r2SCAN predicts that Nb2CoSrN4 (Cmcm) has a field gradient Vzz (Sr) of -4.89 ×10²¹ V/m², a field gradient's asymmetry (Sr) of 0.43, a quadrupole coupling size (Sr) of 36.1 MHz, a highest NQR line (Sr) of 5.92 MHz, a field gradient Vzz (Co) of 3.35 ×10²¹ V/m² and a field gradient's asymmetry (Co) of 0.65.
r2SCAN predicts that LaTaCo (P4/nmm) has a field gradient Vzz (La) of -3.83 ×10²¹ V/m², a field gradient's asymmetry (La) of 0.00, a quadrupole coupling size (La) of 19.1 MHz, a highest NQR line (La) of 4.09 MHz, a field gradient Vzz (Ta) of 20.8 ×10²¹ V/m² and a field gradient's asymmetry (Ta) of 0.00.